PBEsol+D3(BJ) predicts that a neutral aluminum self-interstitial in Sr-Ga-Al compound SrGaAl in #187 (vs. pure elements, 24 atoms/cell) (remark: doubtful: it includes the strain energy of another functional's geometry) has a formation energy of 0.72 eV.